First-principles data

W2SiGe3 [Cm] by PBEsol -> average distance from the W site to its 4 nearest neighbors 2.545 Å